Y2CoMnCSi2 [Cm], -1% uniaxial strain along [001] by SevenNet-0 (machine-learned potential) → energy relative to the unstrained cell 0.634 meV/atom, uniaxial stress, positive in tension -1.273 GPa
NiAl2 [C2/m, no. 12], (100) in-plane biaxial strain of +1.5%, no out-of-plane cell relaxation by EAM (force field) → energy relative to the unstrained cell 5.296 meV/atom, mean in-plane stress, positive in tension 4.040 GPa
CH8N4O4Te [P-1, no. 2], (100)-plane biaxial strain: +1% by SevenNet-0+D3(BJ) (machine-learned potential) → energy relative to the unstrained cell 0.100 meV/atom, mean in-plane stress, positive in tension 0.154 GPa
In6PAs5 [C222, no. 21], (100) in-plane biaxial strain of +3%, no out-of-plane cell relaxation by r²SCAN → energy relative to the unstrained cell 18.85 meV/atom, mean in-plane stress, positive in tension 3.382 GPa